Within r²SCAN, interstitial Cr in HfZrO4 [P-1] (an ordered alloy) is found to have a Q_Bader(Cr), q = +5 of 2.08 e, a Q_Bader(Cr), q = +4 of 1.93 e, a Q_Bader(Cr), q = +3 of 1.74 e, a Q_Bader(Cr), q = +2 of 1.38 e, a Q_Bader(Cr), q = +1 of 1.11 e and a Q_Bader(Cr), q = -3 of 0.27 e.